crystal	symmetry	method	calculated band gap E_g [eV]
Bi3InS6	R3m	HSE06+D3	1.27